| Crystal | Space group | System | Functional | Band gap of the r2SCAN starting point for G0W0 [eV] |
|---|---|---|---|---|
| tetragonal MoTaHfO₆ | P4₂nm | start: r²SCAN | DFT (r2SCAN) | 1.59 |
| tetragonal MnGeO₄ | I4₁md | start: r²SCAN | DFT (r2SCAN) | 1.39 |
| tetragonal VNiLiO₄ | P4₁22 | start: r²SCAN | DFT (r2SCAN) | 2.05 |